Calculated properties

Crystal & Space group & Theory & 2p orbital population per O atom (occupied states) & Barycentre of the filled part of the O 2p band referenced to the valence band edge E_v [eV] \\
\hline
RbPdCr2O8 & P-3, no. 147 & r2SCAN & 4.7 & -3.42 \\